Computed values

At the r2SCAN level, cleavage fracture on (0001) planes in SiC in P63mc, no. 186 (polytype 4H) (remark: this method missed its lab check; may depend on the slab's thickness; leaves out plastic flow and lattice trapping) shows a K_Ic (Griffith) of 1.87 MPa m^0.5.

At the r2SCAN level, an O atom (bonded to 2 In and 1 Zn; 2.53 Å from the defect) at an O vacancy (charge 0; the missing O was bonded to 1 In and 2 Ga; nearest metals Ga at 1.5 Å, In at 1.7 Å, Ga at 2.9 Å, In at 3.0 Å and Zn at 3.2 Å) in a-InGaZnO (In:Ga:Zn = 4:2:3) (remark: not checked against measurements; a learned potential made the glass; with the core hole its sign may differ) shows an initial-state oxygen 1s core-electron binding energy minus its mean value in the film without defects of -0.29 eV and an O 1s binding energy shift without final-state effects, relative to the same atom in the absence of the defect of 0.13 eV.

According to one-shot HSE06 on r2SCAN+rVV10 orbitals and geometries, a free-standing (111) film of 8 cation layers cut from polar orthorhombic (Pca21) Hf0.5Zr0.5O2 (polar axis c, Hf and Zr in alternate planes, with 4 × (O replaced by 2 F) on each face per 45 Å² cell) (remark: not checked against measurements; includes the effect of the field from its faces' net charge) has an area-normalized excess energy ΔE/2A (average of both faces, relative to the crystal and free HF and H2O at 0 K) of -0.697 J/m^2, a ΔE vs. bulk m-phase (P21/c) and free HF and H2O at 0 K of -57.2 meV per cation and a substitution energy per O replaced with 2 F, relative to the clean slab, with HF as reactant and H2O as by-product (negative if exothermic) of -1.466 eV.

At the rev-vdW-DF2//r2SCAN+rVV10 level, the reaction O-H* + Ge2H6 → O-GeH3* + GeH4 on amorphous Si2N2O (1.7 NH2/nm², 3.4 OH/nm², 3.4 NH/nm²) (supercell area of 1.18 nm²) (remark: r2SCAN+rVV10 missed its lab check on barriers; a lower path may exist; its edge-sharing tetrahedra may be unusually reactive; one patch of a glass that a learned potential made; the saddle may be that of another motion; the slab has a lower form) shows an energy barrier with respect to the adsorbed state of 1.66 eV and an ETS relative to the separated reactants of 1.25 eV.

At the HSE06+D3(BJ)//r2SCAN+rVV10 level, bare wurtzite ZnO(10-10) (remark: a thin slab's edges, which may be those of its other face) shows a valence band maximum relative to the vacuum level of -6.70 eV and a conduction band minimum relative to the vacuum level of -4.17 eV.

According to optB88-vdW//r2SCAN+rVV10, an inhibitor layer of butylphosphonic acid (bound by BuPO3H2 + OH* → PC4H10O3* + H2O) on amorphous SiO2 surface with an OH density of 4.1 nm⁻² (supercell area of 1.45 nm²) (remark: r2SCAN+rVV10 missed its lab check on layers' densities and losses; one patch of a glass that a learned potential made; the reference surface relaxed to a lower form; the slab has a lower form) has a reaction energy per molecule for raising the grafting density from 0 to 0.7 nm⁻² of -1.00 eV, a reaction energy per molecule for raising the grafting density from 0.7 to 1.4 nm⁻² of -0.84 eV, a reaction energy per molecule for raising the grafting density from 1.4 to 2.1 nm⁻² of -0.59 eV, a reaction energy per molecule for raising the grafting density from 2.1 to 2.8 nm⁻² of -1.08 eV, a reaction energy per molecule for raising the grafting density from 2.8 to 3.4 nm⁻² of -0.83 eV and a reaction energy per molecule for raising the grafting density from 3.4 to 4.1 nm⁻² of 0.14 eV.

According to optB88-vdW//r2SCAN+rVV10, the reaction MoO2Br2 → MoO2* + Br* + Br* (in which further bonds part too) on bare TiSi2 (C54) (001) (supercell area of 1.57 nm²) (remark: not checked against measurements; other bonds change too; the slab has a lower form) has a reaction energy before product desorption, relative to the separated reactants of -6.08 eV.

At the ωB97X-D3(BJ) level, the reactant complex (RC) for the insertion reaction AlCl3 + SiF2 → Al(SiClF2)Cl2 in the gas phase (in the singlet electronic state) shows an entropy minus the summed entropies of the isolated reactants, all at 1 bar and 298 K of -152.1 J/(mol K), an internuclear distance R(Al–F) of the additional bond between the two reactant fragments of 1.82 Å, an Al–F Mayer BO (additional inter-reactant bond) of 0.60 and a Hirshfeld partial charge summed over the first reactant's atoms of -0.04 e.

At the ωB97X-D3(BJ) level, the product complex of the gas-phase reaction Al(CH3CH(CH3)O)(CH3)2 + Si(OH)2(OSiH3)2 → Al(OSi(OH)(OSiH3)2)(CH3)2 + CH3CH(CH3)OH (singlet; second reactant: a molecular model of a geminal silanol; surface modeled: silica) shows an entropy minus the summed entropies of the isolated reactants, all at 1 bar and 298 K of -232.9 J/(mol K) and a Hirshfeld partial charge summed over the first reactant's atoms of 0.13 e.

At the r2SCAN+rVV10 level, CF3COOH adsorbed on hydroxylated monoclinic ZrO2(-111), with 4.5 bridging OH per nm² (coverage 0.75 per nm², intact) (remark: at best metastable, as a reacted form is lower in r2SCAN+rVV10; a bond of the surface opens) shows a min. d(O–Zr), adsorbate O to surface Zr of 2.14 Å, a min. d(C–O), adsorbate C to surface O of 1.40 Å, a shortest hydrogen-to-acceptor distance, O-H···O, with the H from the adsorbate of 1.67 Å, a largest change in C-O bond length on adsorption of 0.144 Å, a largest change in O-H bond length on adsorption of 0.024 Å and a largest change in C-F bond length on adsorption of 0.011 Å.

According to rev-vdW-DF2, single-atom Br adsorbate on the Si termination of tetragonal WSi2(112) has a minimum bond length from adsorbed-species bromine to surface silicon of 2.28 Å.

According to r2SCAN+rVV10//rev-vdW-DF2, the N2H4 adsorbate on ruthenium (0001) with ethylbenzene preadsorbed at an areal density of 1.3 nm⁻² (1.59 nm² cell, PhEt: ethylbenzene) (remark: the same calculation in rev-vdW-DF2 missed its lab check on clean surfaces) has an E_ads (negative if bound) of -1.48 eV.

According to ωB97X-D3(BJ), the reactant complex of the gas-phase abstraction Ni(dmap)2 + OH → Ni(CH3N(CH3)CH2CH(CH2)O)(dmap) + H2O (doublet; dmap: 1-dimethylamino-2-propoxide) has an entropy minus the summed entropies of the isolated reactants, all at 1 bar and 298 K of -147.8 J/(mol K), an internuclear distance R(Ni–O) of the additional bond between the two reactant fragments of 1.95 Å, a Ni–O Mayer BO (additional inter-reactant bond) of 0.78, a Hirshfeld partial charge summed over the first reactant's atoms of 0.32 e and a fragment spin population of reactant 1 of 0.76.

According to LAK + Boltzmann transport with a constant mean free path, hcp Mg in P63/mmc (r2SCAN structure) (remark: not checked against measurements) has an orbital contribution to the transverse MR ratio (3-axis avg., B·λ = 100 T·nm) of 3.1 %, an orbital contribution to the transverse MR ratio (3-axis avg., B·λ = 1000 T·nm) of 71 %, a longitudinal orbital magnetoresistance Δρ/ρ at Bℓ = 100 T nm, averaged over three axes of 1.2 % and a longitudinal orbital magnetoresistance Δρ/ρ at Bℓ = 1000 T nm, averaged over three axes of 27 %.

According to PBE0-D3(BJ)//ωB97X-D3(BJ), the gas-phase dissociative electron attachment e⁻ + AlCpCl → AlCl + Cp⁻ (remark: not checked against measurements) has a thermochemical onset at 0 K of 0.01 eV.

According to harmonic transition-state theory on optB88-vdW//rev-vdW-DF2, the reaction RhCl(PF3)2* + H* → Rh(PF3)2* + HCl* on Rh(111) precovered with 12.7 H per nm² (1.57 nm² cell) (remark: the same calculation in rev-vdW-DF2 missed its lab check on clean surfaces' barriers; may be too fast, as any rise to the separated fragments isn't counted) has a base-10 logarithm of the per-site forward rate constant in s⁻¹ at 200 °C and unit coverages of 1.4, a base-10 logarithm of the per-site forward rate constant in s⁻¹ at 300 °C and unit coverages of 3.6 and a base-10 logarithm of the per-site forward rate constant in s⁻¹ at 400 °C and unit coverages of 5.2.